| Compound | Case | Method | Remark | Sn at 135 eV [eV Å²] | Sn at 404 eV [eV Å²] | Sn at 1346 eV [eV Å²] | Sn at 4037 eV [eV Å²] |
|---|---|---|---|---|---|---|---|
| single gas-phase pair of neutral F and Mn atoms | classical trajectories on the repulsive branch of the lowest potential curve found, F impinging on stationary Mn, laboratory impact energy | scalar-relativistic r²SCAN | not checked against measurements | 112 | 191 | 318 | 418 |